Simulation summary

- orthorhombic MoNiPd [Pmmn, no. 59]: r2SCAN energy of formation -0.03 eV/atom